aqueous conversion of [PbF(H2O)3]⁺ (distorted seesaw, singlet) to [PbF(H2O)5]⁺ (pentagonal pyramidal, singlet), balanced by liquid water | LC-ωPBE-D3(BJ)/SMD//B3LYP-D4 with no outer waters (remark: not checked against measurements) | standard-state Gibbs free energy change (25 °C) 23.4 kJ mol⁻¹
amorphous InGaZnO₄ generated with a cooling rate of 270 K/ps, In atom (neighbours O at 2.10, 2.13, 2.19, 2.26 and 2.55 Å; H at 1.78 Å; nearest metal Ga at 3.01 Å; 1.78 Å from the defect) at an O vacancy holding two H (charge 0; as two H on metals; the missing O was bonded to 2 In and 1 Ga; nearest metals Ga at 1.8 Å, In at 2.3 Å, Zn at 2.8 Å, In at 2.9 Å and Zn at 3.5 Å) | r²SCAN (remark: such values missed their lab check, which had only other elements; a learned potential made the glass; includes a lasting rearrangement of the glass) | C_Q(¹¹⁵In) 355 MHz | ηQ 0.85
aqueous cleavage of the Ga-O bond of Ga(OH)2(H2O)-OSn(OH)3 (a cluster model of an oxide of In, Ga, Zn or Sn, such as IGZO or ITO) by F⁻, 3 further explicit waters, etchant at 1 mol/L, a path on which the metal first binds the new group | ωB97M-V/SMD//B3LYP-D4 (remark: this method missed its lab check; the change with temperature is unreliable; the metal has fewer neighbors than in many solids, so may react far more easily than its film; the metal may hold too few waters; ωB97M-V's barriers on metals are below measured ones; forms with a further bridge, which can be much lower, were left out) | Gibbs free energy of activation ΔG‡ at 80 °C for the greatest climb from the reactants or any previously reached minimum 22.1 kJ mol⁻¹ | log10 of the pseudo-first-order Eyring rate constant per bond in s⁻¹ at 80 °C and 1 mol/L etchant 9.6
gaseous SiCl3I, name: trichloroiodosilane | CCSD(T)//ωB97X-D3(BJ) (remark: not checked against measurements) | adiabatic electron affinity 1.11 eV | VDE of the anion 2.65 eV
the gas-phase dissociative ionization e⁻ + GeH2(py) → GeH2 + pyridine⁺ + 2 e⁻, py: pyridine | PBE0-D3(BJ)//ωB97X-D3(BJ) (remark: not checked against measurements) | thermodynamic energy threshold E_thr at 0 K 10.06 eV
surface reaction HCOOH(ads) → HCO(ads) + OH(ads) on CO-covered Ru(0001) (9.8 CO per nm²), 1.02 nm² cell | r2SCAN+rVV10//rev-vdW-DF2 (remark: not checked against measurements) | ΔE_rxn (species adsorbed separately) -0.06 eV
H₂ adsorbed on the Ni(111) surface | rev-vdW-DF2 | smallest bond length between H of the adsorbate and Ni of the surface 1.60 Å | hydrogen–hydrogen bond length in the adsorbate 0.88 Å
isolated O⁰–Xe⁰ atom pair, lowest electronic state found, relative to the separate atoms | scalar-relativistic CCSD(T) (remark: not checked against measurements) | interaction energy ΔE_int at 0.2 Å 7911.5 eV | interaction energy ΔE_int at 0.25 Å 4877.8 eV | interaction energy ΔE_int at 0.3 Å 3221.1 eV | interaction energy ΔE_int at 0.35 Å 2246.8 eV | interaction energy ΔE_int at 0.4 Å 1616.6 eV | interaction energy ΔE_int at 0.45 Å 1177.4 eV
rocksalt-structured GaN with 8.33% of its cation sites taken by Mg and 8.33% by Hf, stress-free, one quasi-random Ga40Mg4Hf4N48 cell | r2SCAN+rVV10 | effective coordination number of N 5.9 | mean N bond length 2.124 Å
first transition state in the aqueous cleavage of the Si-H bond of SiH(SiH3)2-H (a cluster model of silicon) by water, 3 further explicit waters, in pure water, associative path; at this point: Si-O forms and 2 H transfers | ωB97M-V/SMD//B3LYP-D4 | Si-H Wiberg bond order (bond to the leaving group) 0.91 | IAO charge on the central Si atom 0.38 e | net atomic charge of the leaving H from IAO population analysis -0.16 e | bond order (Wiberg) of the nascent Si–O bond 0.32
N-decorated O vacancy near the interface of amorphous Al₂O₃ on amorphous InGaZn₄O₇, 1.9 Å into the amorphous Al2O3 from interface 1 | HSE (remark: one site in one model; includes a wider rearrangement of the stack; this method missed its lab check) | Fermi level above the amorphous InGaZn₄O₇ VBM at which charge states +4 and 0 have equal formation energy 1.86 eV
clean Pt(111) single-crystal surface, ordered monolayer of the thiol C18H38S (R-SH → RS* + ½ H2, R = octadecyl), 4.28 molecules per nm², 2 per cell | r2SCAN+rVV10 on rev-vdW-DF2 geometries (remark: this kind of calculation missed its lab check; such changes were mostly too negative) | ΔΦ -2.24 eV
uncovered (110) face of molybdenum, band of the antisymmetric C-H stretch of CH2 bonded to C and S (mixed with the antisymmetric C-H stretch of CH3 bonded to C; one mode per cell) at the reacting site after the step EtSH → SEt* + H* (EtSH dissociates at a bond to H), 1.1 nm² cell | r2SCAN+rVV10 (remark: not checked against measurements; the product may have lower forms) | integrated IR absorption intensity per cell, polarised along the surface normal 0.2 km/mol
B substituting for Si at the coincidence interface of tetragonal MoSi2(110) with Si-terminated 3C-SiC(111), one solute atom per 0.71 nm², matched at 4:9 surface cells, rotated by 0.1°, SiC strained by -2% and -2.3% | r²SCAN (remark: not checked against measurements; an idealized interface, with no sites tried inside the SiC; the solute relaxes over 1 Å off that site) | ΔE_seg for the lowest-energy segregation site, bulk MoSi₂ substitutional reference (negative = attractive) -0.56 eV
H* on Rh(111) with 3.0 pre-adsorbed PF₃* per nm², 1.01 nm² cell | rev-vdW-DF2 | smallest bond length between H of the adsorbate and Rh of the surface 1.84 Å
an O vacancy near the interface of amorphous SiO2 on amorphous InGaZnO4, 0.8 Å into the amorphous InGaZnO4 from interface 1, total charge +2, reaction: among the atoms of H in the O vacancy + H on a nearby anion, a step that breaks In-O, Zn-O, Zn-O, O-H and Si-H and forms Ga-O, In-O, Zn-O, O-H and Si-H | HSE (remark: one path at one site in one model; a more direct path may be much lower; an end point may not be fully relaxed; may include a change elsewhere in the stack; more than one step, with one saddle converged; not checked against measurements) | activation energy for the reverse reaction, Ea,r 0.96 eV
monoclinic (P21/c) ZrO2 with Y on 12.5% of the cation sites and compensating vacancies on 3.12% of the O sites, stress-free, one quasi-random Zr28Y4O62 cell | HSE06 on r2SCAN+rVV10 geometries (remark: not checked against measurements; a more distorted form of the stress-free polar phase is lower) | energy relative to the polar orthorhombic Pca2_1 phase -54.2 meV per formula unit
amorphous In-Ga-Zn-O (In:Ga:Zn = 2:3:1), O atom (bonded to 3 In and 1 Zn; 3.11 Å from the defect) at interstitial H (charge +1; as a hydroxyl; nearest metals Ga at 2.6 Å, In at 2.6 Å, Ga at 2.7 Å, In at 2.8 Å and In at 3.0 Å) | HSE06 on r2SCAN geometries (remark: such values missed their lab check; a learned potential made the glass) | electric quadrupole coupling constant C_Q of the O-17 nucleus 3.83 MHz
cleavage of adsorbed SiBr₂ into adsorbed SiBr and one Br adatom on the Si-terminated (021) face of TiSi₂ in the C49 structure (lattice constants ordered a < c < b) | r2SCAN+rVV10//rev-vdW-DF2 (remark: the same calculation in rev-vdW-DF2 missed its lab check; the surface itself rearranges) | reaction barrier measured from the adsorbed reactant 0.37 eV | transition-state level on the energy profile, with the gas-phase reactant as zero -2.18 eV
aqueous half-reaction [MoF(OH)3(H2O)2] + e⁻ ⇌ [MoF(OH)3(H2O)2]⁻ | r2SCAN-D4/SMD//B3LYP-D4 with 12 explicit outer waters (remark: the method's mean absolute error on like measurements is 0.30 V) | standard reduction potential vs. SHE -0.56 V
NiSi2 [Fm-3m], randomly placed Ni atoms on Si sites, 5.8 per 100 lattice sites, or 9% of the Si sites | r2SCAN on PBEsol geometries | Fermi-level DOS per atom 0.26 states/(eV atom)
rearranged form of amorphous SiO2 with F, one impact of a neutral 35 eV Ar atom, incident along the normal, on a line that passes 0.56 Å from F 1.4 Å below the top and 0.92 Å from Si 2.3 Å below the top, slab at 0 K | PBEsol on r2SCAN geometries (remark: not checked against measurements; one trajectory, not a mean; a learned potential made the glass) | net energy change of the relaxed slab plus any departed species at rest, relative to the pristine slab and the free projectile 9.60 eV
Pca2₁ Hf₀.₅Zr₀.₅O₂ with 6.25% Ge on the cation sites, stress-free, one quasi-random Hf15Zr15Ge2O64 cell | r2SCAN+rVV10 | crystal volume per cation-sublattice site 33.44 Å³ | mean anion polar displacement (fluorite reference) 0.240 Å
atomic S on the Al-terminated θ-CuAl2(001) surface, 1.4 S atoms/nm², most stable site | rev-vdW-DF2 | ν_min(S) (lowest of 3 modes, fixed host) 170 1/cm | second lowest of the three S normal-mode frequencies in a rigid host 220 1/cm | frequency ν of the stiffest of the three localized S modes with the host held fixed 291 1/cm